Formula & Space group & System & Method & Remark & Result & experimental value \\
\hline
beryllium fluoride & I4₁/a & - & r2SCAN, harmonic & - & frequency of the lowest-lying optic mode at the Brillouin-zone centre (r²SCAN, imaginary taken as negative) 35 cm^-1; highest optical phonon frequency at the Gamma point calculated with r2SCAN without LO/TO splitting 925 cm^-1; lowest phonon frequency at cell-doubling wave vectors from r2SCAN (negative values denote imaginary modes) 39 cm^-1; most negative vibrational frequency with the r2SCAN meta-GGA (0 if all frequencies are real) 0 cm^-1; upper limit of the r2SCAN phonon spectrum 980 cm^-1; phonon DOS centroid (r2SCAN) 463 cm^-1 & - \\
Fe₅Si₂S & P4/nmm & - & r²SCAN & - & density 5.94 g/cm^3; decomposition energy ΔE_d (compound minus competing phases) 65 meV atom⁻¹; cohesive energy of the solid 4.70 eV/atom; total density of states (TDOS) at E_F 0.37 per eV per atom & - \\
Ga₅Ge₂Bi & R-3m & - & r²SCAN & - & E_form 0.04 eV/atom & - \\
ZrSbAs & Cmcm & - & r2SCAN+rVV10 & - & density 7.64 g/cm^3; decomposition energy ΔE_d (compound minus competing phases) 316 meV atom⁻¹; cohesive energy of the solid 4.53 eV/atom; total density of states (TDOS) at E_F 0.37 per eV per atom & - \\
TiAu₆ & Pnma & - & r²SCAN & - & magnetic moment 0.00 μB per atom & - \\
LiFe₂NbO₆ & Pbcn & - & r²SCAN & - & E_form -2.17 eV/atom & - \\
CsCl-type IrGa & - & - & r²SCAN & - & magnetic moment 0.00 μB per atom & - \\
LaPd₂VO₆ & P4₂/nbc & - & r²SCAN & - & density 6.45 g/cm^3; decomposition energy ΔE_d (compound minus competing phases) 193 meV atom⁻¹; cohesive energy of the solid 5.40 eV/atom & - \\
NbSe5 & Cmcm & - & r2SCAN+rVV10 & - & volume per atom 24.9 Å³/atom & - \\
vanadium digermanide & P6₂22 & - & r²SCAN & - & E_form -0.13 eV/atom & - \\
MgBe₂S₃ & Cc & - & r²SCAN & - & E_form -1.31 eV/atom & - \\
magnesium metasilicate & P2₁ & - & SCAN & - & density 2.47 g/cm^3 & MgSiO3 (phase not stated): density 3.19 g/cm³ (monoclinic) \\
Mn3Ru3Sn2Ge & P-62m & - & r²SCAN & - & magnetic moment 1.44 μB per atom & - \\
ruthenium & - & - & r²SCAN & - & shear modulus 209 GPa; Young's modulus of elasticity 520 GPa & shear modulus 172.6 GPa, Young's modulus 414 GPa (hcp, 293 K, static) \\
PdSnF₆ & R-3 & (01-12) slab & r²SCAN & - & surface formation energy 0.43 J/m² & - \\
V2Cr3Si & P-3m1 & - & r²SCAN & - & E_form -0.23 eV/atom & - \\
Mg4MnV3(PO4)4(OH)F3 & P1 & - & r2SCAN+U & - & E_form -2.70 eV/atom & - \\
tungsten(III) oxide & R-3c & - & r2SCAN+U & - & magnetic moment 0.00 μB per atom & - \\
zinc-blende lithium iodide & - & type: rock salt & derived from the RPA on a second structure type (on r2SCAN's orbitals) & - & absolute RPA energy difference from the rock-salt structure 11 meV atom⁻¹ & - \\
CaSnTa2O8 & C2/c & no spin & r2SCAN+rVV10 & - & E_form -2.91 eV/atom & - \\
Cu4AlP2 & Amm2 & - & r2SCAN+rVV10 & - & density 5.51 g/cm^3; decomposition energy ΔE_d (compound minus competing phases) 22 meV atom⁻¹ & - \\
ZnNb2Se4 & Pnnm & no spin & r2SCAN+rVV10 & - & volume per atom 19.7 Å³/atom & - \\
CrSn₂O₆ & Pca2₁ & - & r2SCAN+U+rVV10 & the magnetic order is undecided & magnetic moment 0.22 μB per atom & - \\
Cr₆TcOs & Pm-3 & - & r²SCAN & - & computed E_g 0.00 eV & - \\